{"formula": "Cr2 Sc1 Te4 (001) surface", "sg": "No. 12", "case": "thickness t = 12.2 Å", "xc": "DFT-r2SCAN", "magnetic moment [μB/atom]": 1.00}